Q: What does r2SCAN meta-GGA give for Ni2CaSi (Cmcm)?
A: The density of electronic states at εF is 0.37 per eV per atom.

Task: estimate the r2SCAN meta-GGA result for Zn5Ga7 (C2/m).
Answer: density of electronic states at εF 0.31 per eV per atom

Task: estimate the r2SCAN meta-GGA result for Al2Ni3 (Fdd2).
Answer: density of electronic states at εF 0.51 per eV per atom

Q: What does r2SCAN meta-GGA give for Sn6Ru4Sc (I-42m)?
A: The density of electronic states at εF is 0.65 per eV per atom.